Calculated properties

According to r2SCAN, δ′-dititanium nitride has a magnetic moment per atom of 0.0 Bohr magnetons per atom.
At the r2SCAN level, BGO (bismuth germanate) shows a magnetic moment per atom of 0.0 Bohr magnetons per atom.